Crystal	Space group	Functional	Mixing enthalpy with respect to Pm Cd3ZnTe4 and Pm Hg3ZnTe4 [meV/atom]
ZnHgCd2Te4	Pm, No. 6	LDA	1.587